formula, space group, theory, incompressibility [GPa]
HfWNbC3, I4mm, GGA-PBEsol, 315
Zn3S2Te, R3m, PET-OMAD-S (machine-learned potential), 63
ordered NaIn0.5Al0.5Se0.5S1.5, P1, GGA-PBEsol, 30
Ta2Nb5, R-3m, GGA-PBEsol, 189
ordered Ga0.5Al0.5Sb, Pmn2_1, GGA-PBEsol, 53
Tl2FBr, R-3m, SevenNet-l3i5 (machine-learned potential), 20
InGaSe2, Pmn21, GGA-PBEsol, 34
Pt2Ni2CuRu3, Fmmm, PET-OMat-S (machine-learned potential), 233